Simulation summary

An O atom (bonded to 1 Ga and 2 Zn; 3.87 Å from the defect) at interstitial H (charge +1; as a hydroxyl; nearest metals Zn at 2.4 Å, Zn at 2.5 Å, Zn at 2.5 Å, In at 2.7 Å and Ga at 2.9 Å) in amorphous InGaZnO$_{4}$ was studied in DFT-r2SCAN (remark: not checked against measurements; a learned potential made the glass; without the cell's charged background, about 0.2 eV higher per unit of positive charge; with the core hole its sign may differ), where its initial-state O 1s core-level binding energy shift relative to the O average in the defect-free film equals -0.32 eV and its initial-state contribution to the O 1s binding energy shift, referenced to the same atom with no defect present equals 0.02 eV.

Within ωB97M-V/SMD//B3LYP-D4, Si–Si bond cleavage in the SiGe cluster model SiH(GeH$_{3}$)(SiH$_{3}$)-SiH$_{3}$ by OH⁻ in aqueous solution (3 added explicit waters, c(etchant) = 1 mol/L, along the associative path) (remark: this method missed its lab check; in ωB97M-V/SMD it lies below a neighboring minimum, so is no barrier from that side) is found to have a G(TS3, H transfer) − G(isolated reactants) at 25 °C of 43.0 kJ/mol.